- (101) surface of α-cristobalite SiO2 with a single-silanol density of 4.9 nm⁻², surface Si atom (bonded to 3 O, and to O of the adsorbate; 1.9 Å below the adsorbate-free surface's top heavy atom) beside reacted MeCHO (turned into C2H5O2 (with OH from the slab, on Si)), coverage 0.61 per nm²: r²SCAN on r²SCAN+rVV10 geometries (remark: other products may be lower) Bader atomic charge q(Si) in the electronic ground state 3.23 e, q_Bader(Si) with the core hole (hole charge included) 3.50 e